DFT results

1. SnGe2O6 [C222]: LDA (remark: doubtful) directionally averaged hole effective mass (harmonic mean) 3.394 m_0
2. rhombohedral BiFeO3 [R3c]: LDA+U (remark: doubtful) directionally averaged hole effective mass (harmonic mean) 1.660 m_0
3. Sc2InAl2N5 [I4/mmm], +2% uniaxial strain along [001], other dimensions held: r²SCAN (remark: doubtful) directionally averaged hole effective mass (harmonic mean) 0.460 m_0
4. ordered W0.75Mo0.25S2 [Imm2], -3% uniaxial strain along [100]: optB88-vdW directionally averaged hole effective mass (harmonic mean) 0.763 m_0, E(ε) − E(0) 12.48 meV per atom, uniaxial stress σ (positive in tension) -7.518 GPa
5. InAl2P3 [P3m1]: PBEsol directionally averaged hole effective mass (harmonic mean) 0.298 m_0, Hill shear modulus 40.34 GPa, E_VRH 103.4 GPa, stiffness matrix element C11 140.3 GPa, stiffness matrix element C12 51.93 GPa
6. NaH6SeO6F [R3]: PBE directionally averaged hole effective mass (harmonic mean) 5.657 m_0
7. ordered W0.75Mo0.25Te2 [P-6m2]: r2SCAN+rVV10 (remark: doubtful) directionally averaged hole effective mass (harmonic mean) 0.502 m_0
8. ordered Mg0.5Hg0.5S [R3m]: GLLB-SC directionally averaged hole effective mass (harmonic mean) 0.410 m_0